First-principles data

| crystal | space group | case | theory | remark | E_v-referenced +1/0 charge-state transition energy at -2% biaxial strain in the (001) plane, most favourable orientation [eV] |
|---|---|---|---|---|---|
| diamond cubic Si | Fd-3m | Ge on Si's site next to a vacancy of Si, in its lowest form at each charge | HSE06 hybrid DFT | the spin is unsure; it may have changed its form; a charge isn't stable at this strain | -0.360 |